Calculated properties

HSE06+D3 run on Zn2SnGeP4 (space group I-4, tetragonal) finished: formation energy per atom = -0.24 eV per atom
r2SCAN+rVV10 run on Na2YO2 (space group P-3m1, trigonal) finished: formation energy per atom = -2.41 eV per atom
DFT (PBEsol) run on MgGe (space group P4/mmm, tetragonal) finished: formation energy per atom = -0.12 eV per atom
HSE06 hybrid DFT run on Cu4Ti11S24 (space group R-3, rhombohedral) finished: formation energy per atom = -1.25 eV per atom
r2SCAN meta-GGA run on MoReSi2 (space group P-6m2, hexagonal) finished: formation energy per atom = -0.25 eV per atom
r2SCAN+rVV10 run on RaNiSe3 (space group P63/mmc) finished: formation energy per atom = -1.02 eV per atom
optB86b-vdW run on Bi(OH)Te·2H2O (space group Cm, monoclinic) finished: formation energy per atom = -0.88 eV per atom
r2SCAN+rVV10 run on Ba3La2Ge2Se4 (space group R-3m, rhombohedral) finished: formation energy per atom = -1.92 eV per atom
r2SCAN meta-GGA run on LiMn3AsTe3 (space group R3m, rhombohedral) finished: formation energy per atom = -0.47 eV per atom
r2SCAN+rVV10 run on CdInAlTe4 (space group I-4, tetragonal) finished: formation energy per atom = -0.52 eV per atom
DFT (PBEsol) run on VWTc2 (space group Fm-3m, cubic) finished: formation energy per atom = -0.17 eV per atom
r2SCAN meta-GGA run on ZnGe2Cl6 (space group P-31m) finished: formation energy per atom = -0.98 eV per atom